Task: estimate the r2SCAN+rVV10 result for NaCuPuTe3 [Cmcm].
Answer: hole effective mass along the c axis 1.6 m₀, effective mass of holes in the b direction 6.6 m₀ and hole effective mass along a 21 m₀

Q: What does r2SCAN+rVV10 give for C30H22Br8Cd2N4O12 [P-1]?
A: The electron effective mass along an axis tilted 15 degrees from [10−1] is 2.0 m₀, the electron effective mass along an axis tilted 12 degrees from [1−11] is 2.8 m₀ and the effective electron mass along a direction 7° from [010] is 7.3 m₀.

Task: estimate the r²SCAN result for SrSnF6 [R-3].
Answer: stiffness coefficient c11 14.2 GPa, stiffness coefficient c12 -10.1 GPa, stiffness coefficient c13 3.9 GPa, stiffness coefficient c33 20.6 GPa, stiffness coefficient c44 14.0 GPa and stiffness coefficient c14 -8.2 GPa

Task: estimate the HSE result for SrPt2S4 [P21/m].
Answer: calculated smallest valence-to-conduction band separation at the same k-point 2.26 eV, calculated E_gap with SO coupling 2.04 eV and calculated direct band gap with SOC 2.17 eV